Calculated properties

| Compound | Symmetry | Theory | Remark | Energy of mixing from HfN and InN in the Fm-3m structure [meV/atom] |
|---|---|---|---|---|
| Hf1 In2 N3 | #71 | PET-OMat-S (machine-learned potential) | doubtful: the cell and its end members may not have kept one structure | 149.6 |